DFT results

* HgBeTe2 in I-42d: r2SCAN change of the gap with temperature near 300 K at a fixed lattice, with r2SCAN's phonons -0.425 meV/K